First-principles data

- Ni₂Rh₇ in P3̄1m, no. 162: PBEsol+DMFT long-time d-shell moment in the paramagnet (maximum over sites) 0.249 μ_B, largest instantaneous d-shell magnetic moment 1.310 μ_B
- Cl₂Co₂O₄Sr₃, (101) film, approx. thickness 8 Å, Fe instead of the outermost Co: PBEsol+DMFT long-time d-shell moment in the paramagnet (maximum over sites) 3.805 μ_B, largest instantaneous d-shell magnetic moment 3.832 μ_B
- Cu₃O₈P₂ in R3, no. 146: PBEsol+DMFT (remark: not the ground state) long-time d-shell moment in the paramagnet (maximum over sites) 0.903 μ_B, largest instantaneous d-shell magnetic moment 0.956 μ_B
- Ga₂Mn₃SiTb₃ in P31m, no. 157: PBEsol+DMFT long-time d-shell moment in the paramagnet (maximum over sites) 2.847 μ_B, largest instantaneous d-shell magnetic moment 3.202 μ_B
- GaMn₂Zn (110) surface in Fm3̄m, no. 225, slab thickness = 6.2 Å: PBEsol+DMFT long-time d-shell moment in the paramagnet (maximum over sites) 3.639 μ_B, largest instantaneous d-shell magnetic moment 3.746 μ_B
- α-FeSi₂, Co_Fe, 25% Co doping: PBEsol+DMFT long-time d-shell moment in the paramagnet (maximum over sites) 0.286 μ_B, largest instantaneous d-shell magnetic moment 1.590 μ_B
- CrB-type BNb: PBEsol+DMFT long-time d-shell moment in the paramagnet (maximum over sites) 0.083 μ_B, largest instantaneous d-shell magnetic moment 1.683 μ_B, quasiparticle mass enhancement 1.069
- C15 Fe₂Hf, Ta_Hf, 12.5% Ta doping: PBEsol+DMFT long-time d-shell moment in the paramagnet (maximum over sites) 0.963 μ_B, largest instantaneous d-shell magnetic moment 2.036 μ_B
- Ir₄MnSi₃Y₂ in P4̄m2, no. 115, neutral V_Ir (site 1 of 3), 30 atoms/cell: PBEsol+DMFT (remark: not the ground state) long-time d-shell moment in the paramagnet (maximum over sites) 3.352 μ_B, largest instantaneous d-shell magnetic moment 3.565 μ_B
- Hf2CrB6 in P-31m: PBEsol+DMFT long-time d-shell moment in the paramagnet (maximum over sites) 1.495 μ_B, largest instantaneous d-shell magnetic moment 2.395 μ_B
- stannite Cu2CdSnS4 in I-42m, Mn substituting for Cu, 1 in 8: PBEsol+DMFT long-time d-shell moment in the paramagnet (maximum over sites) 4.754 μ_B, largest instantaneous d-shell magnetic moment 4.781 μ_B
- C₄CrNbTa₂ in R3m, no. 160: PBEsol+DMFT long-time d-shell moment in the paramagnet (maximum over sites) 1.479 μ_B, largest instantaneous d-shell magnetic moment 2.328 μ_B
- LiO₃Ru in P2₁/m, no. 11: PBEsol+DMFT long-time d-shell moment in the paramagnet (maximum over sites) 0.606 μ_B, largest instantaneous d-shell magnetic moment 1.761 μ_B, quasiparticle mass enhancement 1.653
- FePS in P21/c, Si substituting for P, 25% Si: PBEsol+DMFT long-time d-shell moment in the paramagnet (maximum over sites) 0.580 μ_B, largest instantaneous d-shell magnetic moment 1.770 μ_B
- SrVNiAs2 in I-4m2, Zn substituting for Ni, 1 in 5: PBEsol+DMFT long-time d-shell moment in the paramagnet (maximum over sites) 1.217 μ_B, largest instantaneous d-shell magnetic moment 2.234 μ_B
- MoRu2, (0001) film, about 13 Å thick, with Co for the outermost Ru: PBEsol+DMFT long-time d-shell moment in the paramagnet (maximum over sites) 0.579 μ_B, largest instantaneous d-shell magnetic moment 1.763 μ_B, quasiparticle mass enhancement 1.656